crystal  symmetry  system  functional  remark  result
(11$\bar{2}$0) Pb$_{4}$SnSe$_{5}$ surface  R$\bar{3}$m  4.4 Å thick film  DFT-r2SCAN  -  ionization energy 4.87 eV
rutile zinc difluoride  P4$_{2}$/mnm  neutral fluorine interstitial, in the zinc-rich limit, using a cell of 24 atoms  DFT (LDA)  doubtful: it includes the strain energy of another functional's geometry  formation energy 4.55 eV